DFT results

Task: estimate the LAK on r2SCAN geometries result for an O atom (bonded to 2 Ga and 1 Zn at 1.83 to 1.93 Å) in low-density amorphous InGaZnO4 (5.24 g/cm³) (defect-free, quenched sample 8) (remark: such values missed their lab check; a learned potential made the glass).
Answer: ¹⁷O NMR quadrupolar coupling parameter C_Q 4.09 MHz

Q: What does HSE06 on r2SCAN geometries give for an O atom (bonded to 2 In and 2 Ga; 3.17 Å from the defect) at interstitial H (charge +1; as a hydroxyl; nearest metals Ga at 2.4 Å, In at 2.6 Å, In at 2.6 Å, In at 2.9 Å and In at 3.2 Å) in amorphous indium gallium oxide with an atomic In:Ga ratio of 1:1 (remark: such values missed their lab check; a learned potential made the glass)?
A: The ¹⁷O NMR quadrupolar coupling parameter C_Q is 3.68 MHz.

Q: What does LAK on r2SCAN geometries give for an O atom (bonded to 2 Ga and 1 Zn; 3.47 Å from the defect) at interstitial H (charge -1; as a hydroxyl; nearest metals Zn at 2.5 Å, Zn at 2.6 Å, Zn at 2.7 Å, Ga at 2.8 Å and Ga at 2.8 Å) in a-In–Ga–Zn–O with cation ratio In:Ga:Zn = 1:3:6 (remark: such values missed their lab check; a learned potential made the glass; metals trap two of the electrons, and in HSE06 such forms are almost never as stable as charge +1)?
A: The ¹⁷O NMR quadrupolar coupling parameter C_Q is 4.20 MHz.

Task: estimate the r2SCAN meta-GGA result for an O atom (bonded to 3 In and 1 Zn at 2.00 to 2.29 Å) in amorphous indium zinc oxide with an atomic In:Zn ratio of 5:1 (defect-free, quenched sample 1) (remark: such values missed their lab check; a learned potential made the glass).
Answer: ¹⁷O NMR quadrupolar coupling parameter C_Q -2.31 MHz and asymmetry η_Q of the quadrupole coupling tensor 0.40

Q: What does HSE06 on r2SCAN geometries give for an O atom (bonded to 3 Ga at 1.85 to 2.03 Å) in amorphous In-Ga oxide (In:Ga = 1:5) (defect-free, quenched sample 2) (remark: such values missed their lab check; a learned potential made the glass)?
A: The ¹⁷O NMR quadrupolar coupling parameter C_Q is 5.76 MHz.

Task: estimate the HSE06 on r2SCAN geometries result for an O atom (bonded to 1 In and 2 Zn; to 2 In and 1 Zn without the defect; 2.90 Å from the defect) at an O vacancy holding two H (charge 0; as two H on metals; the missing O was bonded to 3 In and 1 Zn; nearest metals In at 2.1 Å, In at 2.1 Å, In at 2.1 Å, In at 3.3 Å and In at 3.8 Å) in amorphous In-Ga-Zn oxide (In:Ga:Zn = 4:1:1) (remark: such values missed their lab check; a learned potential made the glass; includes a lasting rearrangement of the glass).
Answer: ¹⁷O NMR quadrupolar coupling parameter C_Q 2.59 MHz

Task: estimate the r2SCAN meta-GGA result for an O atom (bonded to 4 In; 2.32 Å from the defect) at an O vacancy holding two H (charge +2; as one H on metal and a hydroxyl; the missing O was bonded to 3 In and 1 Zn; nearest metals Zn at 1.8 Å, In at 2.1 Å, In at 2.4 Å, In at 2.4 Å and Ga at 3.8 Å) in amorphous In-Ga-Zn oxide (In:Ga:Zn = 2:1:1) (remark: such values missed their lab check; a learned potential made the glass).
Answer: ¹⁷O NMR quadrupolar coupling parameter C_Q 3.85 MHz and asymmetry η_Q of the quadrupole coupling tensor 0.60

Q: What does r2SCAN with semicore states give for an O atom (bonded to 1 Ga and 3 Zn at 1.83 to 2.15 Å) in a-In–Ga–Zn–O with cation ratio In:Ga:Zn = 5:1:6 (defect-free, quenched sample 3) (remark: such values missed their lab check; a learned potential made the glass)?
A: The ¹⁷O NMR quadrupolar coupling parameter C_Q is -2.57 MHz.

Q: What does HSE06 on r2SCAN geometries give for an O atom (bonded to 3 In and 1 Ga; 2.59 Å from the defect) at interstitial H (charge -1; as a hydroxyl; nearest metals Ga at 2.4 Å, In at 2.4 Å, Ga at 2.4 Å, In at 2.7 Å and Ga at 2.7 Å) in amorphous In-Ga oxide (In:Ga = 2:1) (remark: such values missed their lab check; a learned potential made the glass; the structure isn't a minimum in HSE06; metals trap two of the electrons, and in HSE06 such forms are almost never as stable as charge +1; the sign means little, as η is near 1)?
A: The ¹⁷O NMR quadrupolar coupling parameter C_Q is 3.36 MHz.

Q: What does LAK on r2SCAN geometries give for an O atom (bonded to 2 In and 2 Zn; 3.91 Å from the defect) at an O vacancy holding two H (charge 0; as two H on metals; the missing O was bonded to 1 In, 1 Ga and 2 Zn; nearest metals In at 1.9 Å, Zn at 2.4 Å, Zn at 2.4 Å, Ga at 2.7 Å and Zn at 3.4 Å) in a-In–Ga–Zn–O with cation ratio In:Ga:Zn = 1:1:2 (remark: such values missed their lab check; a learned potential made the glass; includes a lasting rearrangement of the glass)?
A: The ¹⁷O NMR quadrupolar coupling parameter C_Q is -2.91 MHz.

Q: What does HSE06 on r2SCAN geometries give for an O atom (bonded to 3 In and 1 Ga; 3.51 Å from the defect) at interstitial H (charge -1; as H on metal; nearest metals In at 1.8 Å, In at 2.0 Å, Ga at 2.8 Å, In at 3.0 Å and Ga at 3.7 Å) in amorphous In-Ga oxide (In:Ga = 3:1) (remark: such values missed their lab check; a learned potential made the glass; usually not the lowest form at this charge)?
A: The ¹⁷O NMR quadrupolar coupling parameter C_Q is 2.06 MHz.

Q: What does LAK on r2SCAN geometries give for an O atom (bonded to 3 Zn; 2.51 Å from the defect) at an O vacancy (charge +2; the missing O was bonded to 1 Ga and 3 Zn; nearest metals Ga at 2.1 Å, Zn at 2.2 Å, Zn at 2.4 Å, Zn at 3.1 Å and Zn at 3.1 Å) in amorphous gallium zinc oxide with an atomic Ga:Zn ratio of 1:2 (remark: such values missed their lab check; a learned potential made the glass)?
A: The ¹⁷O NMR quadrupolar coupling parameter C_Q is 4.15 MHz.

Task: estimate the r2SCAN with semicore states result for an O atom (bonded to 1 In, 1 Ga and 1 Zn at 1.85 to 2.08 Å) (the lower in coupling of 2 such) in amorphous In-Ga-Zn oxide (In:Ga:Zn = 3:1:2) (defect-free, quenched sample 6) (remark: such values missed their lab check; a learned potential made the glass).
Answer: ¹⁷O NMR quadrupolar coupling parameter C_Q 3.97 MHz

Task: estimate the LAK on r2SCAN geometries result for an O atom (bonded to 2 In and 1 Ga at 1.84 to 2.15 Å) in a-In–Ga–Zn–O with cation ratio In:Ga:Zn = 2:2:1 (defect-free, quenched sample 8) (remark: such values missed their lab check; a learned potential made the glass).
Answer: ¹⁷O NMR quadrupolar coupling parameter C_Q 4.44 MHz

Q: What does r2SCAN meta-GGA give for an O atom (bonded to 2 In and 1 Ga; 4.00 Å from the defect) at interstitial H (charge -1; as H on metal; nearest metals Zn at 1.8 Å, In at 1.9 Å, Zn at 3.0 Å, Zn at 3.1 Å and In at 3.2 Å) in a-In–Ga–Zn–O with cation ratio In:Ga:Zn = 4:2:3 (remark: such values missed their lab check; a learned potential made the glass; usually not the lowest form at this charge)?
A: The ¹⁷O NMR quadrupolar coupling parameter C_Q is 3.65 MHz and the asymmetry η_Q of the quadrupole coupling tensor is 0.28.

Task: estimate the r2SCAN with semicore states result for an O atom (bonded to 2 Ga and 2 Zn at 1.89 to 2.15 Å) in amorphous gallium zinc oxide with an atomic Ga:Zn ratio of 2:1 (defect-free, quenched sample 2) (remark: such values missed their lab check; a learned potential made the glass).
Answer: ¹⁷O NMR quadrupolar coupling parameter C_Q -3.07 MHz

Q: What does LAK on r2SCAN geometries give for an O atom (bonded to 3 Ga; 3.37 Å from the defect) at an O vacancy holding one H (charge +1; as H on metal; the missing O was bonded to 3 Ga; nearest metals Ga at 1.8 Å, Ga at 2.0 Å, Ga at 2.3 Å, Ga at 3.1 Å and Ga at 3.2 Å) in a-Ga2O3 (remark: such values missed their lab check; a learned potential made the glass)?
A: The ¹⁷O NMR quadrupolar coupling parameter C_Q is 5.87 MHz.

Q: What does HSE06 on r2SCAN geometries give for an O atom (bonded to 3 In and 1 Zn at 1.96 to 2.33 Å) in a-In–Ga–Zn–O with cation ratio In:Ga:Zn = 2:1:2 (defect-free, quenched sample 1) (remark: such values missed their lab check; a learned potential made the glass)?
A: The ¹⁷O NMR quadrupolar coupling parameter C_Q is -2.27 MHz.

Q: What does r2SCAN meta-GGA give for an O atom (neighbours Zn at 1.94 Å (which has 4 O), In at 2.05 Å (5 O), In at 2.12 Å (6 O); 3.88 Å from the defect) at an O vacancy holding one H (charge -1; as H on metal; the missing O was bonded to 4 In; nearest metals In at 2.2 Å, In at 2.2 Å, In at 2.2 Å, In at 2.3 Å and In at 3.6 Å) in a-In–Ga–Zn–O with cation ratio In:Ga:Zn = 10:1:1 (remark: such values missed their lab check; a learned potential made the glass; it may ionize in a larger cell; metals trap two of the electrons, and in HSE06 such forms are almost never as stable as charge +1; the sign means little, as η is near 1)?
A: The ¹⁷O NMR quadrupolar coupling parameter C_Q is -2.23 MHz and the asymmetry η_Q of the quadrupole coupling tensor is 0.92.

Task: estimate the HSE06 on r2SCAN geometries result for an O atom (bonded to 1 Ga and 3 Zn; 2.91 Å from the defect) at an O vacancy holding one H (charge -1; as H on metal; the missing O was bonded to 2 Ga and 1 Zn; nearest metals Ga at 1.7 Å, Zn at 1.8 Å, Ga at 2.5 Å, Zn at 3.1 Å and Zn at 3.3 Å) in amorphous Ga-Zn oxide (Ga:Zn = 1:5) (remark: such values missed their lab check; a learned potential made the glass; metals trap two of the electrons, and in HSE06 such forms are almost never as stable as charge +1).
Answer: ¹⁷O NMR quadrupolar coupling parameter C_Q 2.73 MHz

Task: estimate the LAK on r2SCAN geometries result for an O atom (bonded to 1 In and 2 Ga; 3.23 Å from the defect) at interstitial H (charge +1; as a hydroxyl; nearest metals Ga at 2.4 Å, Ga at 2.5 Å, Ga at 2.5 Å, Ga at 2.7 Å and In at 3.2 Å) in a-In–Ga–Zn–O with cation ratio In:Ga:Zn = 1:3:2 (remark: such values missed their lab check; a learned potential made the glass).
Answer: ¹⁷O NMR quadrupolar coupling parameter C_Q 5.40 MHz

Task: estimate the r2SCAN meta-GGA result for an O atom (bonded to 1 In and 3 Zn; 3.60 Å from the defect) at interstitial H (charge -1; as H on metal; nearest metals Zn at 1.6 Å, In at 2.1 Å, In at 2.3 Å, Zn at 2.6 Å and Zn at 3.1 Å) in amorphous indium zinc oxide with an atomic In:Zn ratio of 1:1 (remark: such values missed their lab check; a learned potential made the glass; usually not the lowest form at this charge; includes a lasting rearrangement of the glass).
Answer: ¹⁷O NMR quadrupolar coupling parameter C_Q -2.49 MHz and asymmetry η_Q of the quadrupole coupling tensor 0.45

Task: estimate the LAK on r2SCAN geometries result for an O atom (bonded to 2 In and 1 Zn; 2.52 Å from the defect) at interstitial H (charge -1; as H on metal; nearest metals Zn at 1.7 Å, In at 1.9 Å, Zn at 2.3 Å, In at 2.7 Å and In at 3.3 Å) in amorphous In-Ga-Zn oxide (In:Ga:Zn = 3:1:1) (remark: such values missed their lab check; a learned potential made the glass; usually not the lowest form at this charge; includes a lasting rearrangement of the glass).
Answer: ¹⁷O NMR quadrupolar coupling parameter C_Q 3.43 MHz

Task: estimate the LAK on r2SCAN geometries result for an O atom (neighbours Zn at 1.89 Å (which has 3 O), Zn at 1.94 Å (3 O), Zn at 1.99 Å (4 O), In at 2.23 Å (6 O); 3.45 Å from the defect) at an O vacancy (charge +2; the missing O was bonded to 4 Zn; nearest metals Zn at 2.1 Å, Zn at 2.5 Å, Zn at 2.6 Å, Zn at 2.7 Å and Zn at 3.7 Å) in amorphous indium zinc oxide with an atomic In:Zn ratio of 1:5 (remark: such values missed their lab check; a learned potential made the glass; includes a lasting rearrangement of the glass).
Answer: ¹⁷O NMR quadrupolar coupling parameter C_Q 2.53 MHz and asymmetry η_Q of the quadrupole coupling tensor 0.35